Formula	Symmetry	Case	Theory	Remark	Cleaving energy [J m⁻²]
rhombohedral MnBi2Se2Te2	R3m	2D sheet, 2 layers	MACE-MPA-0+D3(BJ) (machine-learned potential)	-	0.5
portlandite (CaH2O2)	-	2D sheet, 1 layer	MACE-MPA-0+D3(BJ) (machine-learned potential)	-	0.4
rhombohedral ZnBi2Se4	R-3m	2D sheet, 1 layer	PBE+D3(BJ)	-	0.4
TiSnS2Se2	Pm	sheet, 2 layers	PBE+D3(BJ)	-	0.4
monoclinic ordered In0.5Ga0.5Se	Pm	2D sheet, 2 layers	PBE+D3(BJ)	-	0.3
monoclinic ordered W0.5Mo0.5SSe	Cm	2D sheet, 2 layers	SevenNet-l3i5+D3(BJ) (machine-learned potential)	-	0.6
rhombohedral InS	R3m	2D sheet, 2 layers	PET-MAD-S 1.6+D3(BJ) (machine-learned potential)	-	0.3
trigonal TlGaSeTe	P3m1	2D sheet, 2 layers	PBE+D3(BJ)	-	0.3
beta-HfNBr	-	2D sheet, 2 layers	DFT-LDA	-	0.2
monoclinic ordered ZrSnS0.5Se3.5	Cm	2D sheet, 1 layer	PBE+D3(BJ)	-	0.4
hexagonal SnO2	P63mc	2D sheet, 5 layers	DFT-LDA	-	0.3
monoclinic HfSSe	C2/m	2D sheet, 3 layers	r²SCAN+D3(BJ)	-	0.3
trigonal ReSSe	P-3m1	2D sheet, 4 layers	PBE+D3(BJ)	-	0.8
α-SnO	-	2D sheet, 3 layers	DFT-LDA	-	0.6
rhombohedral MoS2	-	2D sheet, 2 layers	r²SCAN+D3(BJ)	-	0.5
alpha-GeSe	Pnma	sheet, 2 layers	rev-vdW-DF2	doubtful	0.5
rhombohedral BiSbTe3	R-3m	2D sheet, 3 layers	r²SCAN+D4	-	0.3
4H-NbSe2	P-6m2	sheet, 2 layers	r²SCAN+D3(BJ)	doubtful: the k-mesh, or the interpolation on it, may be too coarse	0.5
orthorhombic ordered W0.5Mo0.5O3	Pmn21	2D sheet, 1 layer	r²SCAN+rVV10	-	0.4
rhombohedral MnBi2Te4	R-3m	2D sheet, 1 layer	PBE+D3(BJ)	-	0.4
ZnGeBr6	R3	sheet, 1 layer	PET-MAD-S 1.6+D3(BJ) (machine-learned potential)	-	0.2
monoclinic HfPtS4	P2/m	2D sheet, 1 layer	PBE+D3(BJ)	doubtful: the cell's symmetry or starting geometry may have kept it from a lower structure	0.4